Simulation summary

formula, case, functional, remark, solute-to-nearest-N distance for the Hf solute [Å], solute-to-nearest-Mo distance for the Hf solute [Å], atoms-in-molecules (AIM) charge of the Hf solute atom [e], hafnium solute atomic volume from Voronoi analysis [Å³]
Hf at the Mo(110)/TiN(111) coincidence interface with N-terminated TiN, "preferred site, area per solute 0.98 nm², surface cell ratio 14:13, relative rotation 0.8°, residual TiN strain 0.2% / -2.7%", DFT-r2SCAN, "an idealized interface, with no sites tried inside the TiN", 2.13, 2.73, 1.72, 14.1